First-principles data

Task: estimate the optB88-vdW result for neutral antisite Pb on the Sb sublattice (Pb_Sb) in Pb₅Sb [R32, no. 155] (simulation box of 24 atoms).
Answer: electronic density of states near the Fermi level (within about 0.4 eV) 0.535 states/eV per atom

Task: estimate the revPBE result for Nb₂CN [P4/mmm, no. 123].
Answer: electronic density of states near the Fermi level (within about 0.4 eV) 0.459 states/eV per atom

Q: What does DFT-PBE give for a neutral Ta-on-Co antisite in TaNbCo4 [F-43m] (24-atom cell)?
A: The electronic density of states near the Fermi level (within about 0.4 eV) is 1.401 states/eV per atom, the maximum site-projected spin moment is 0.003 Bohr magnetons and the spin polarisation in the vicinity of the Fermi level is -0.86 %.

Q: What does rev-vdW-DF2 give for a Fe atom occupying a vanadium lattice site (Fe_V) in MoVS₄ [P6̄m2, no. 187] (1 out of 4)?
A: The electronic density of states near the Fermi level (within about 0.4 eV) is 0.186 states/eV per atom, the net spin magnetization integrated over the cell is 0.026 Bohr magnetons and the maximum site-projected spin moment is 0.011 Bohr magnetons.

Q: What does DFT-PBEsol give for Sc substituting for Hf in HfC [I4/mmm] (under +0.5% of biaxial strain in the (001) plane, 12.5% Sc)?
A: The electronic density of states near the Fermi level (within about 0.4 eV) is 0.193 states/eV per atom.

Task: estimate the RPBE result for ZrTiN2 [P2/m].
Answer: electronic density of states near the Fermi level (within about 0.4 eV) 0.379 states/eV per atom

Q: What does DFT (LDA) give for Ta₃Nb [Fm3̄m, no. 225]?
A: The electronic density of states near the Fermi level (within about 0.4 eV) is 1.284 states/eV per atom.

Q: What does DFT-PBE give for P substituting for N in rock-salt TiN [Fm-3m] (1 in 16)?
A: The electronic density of states near the Fermi level (within about 0.4 eV) is 0.445 states/eV per atom.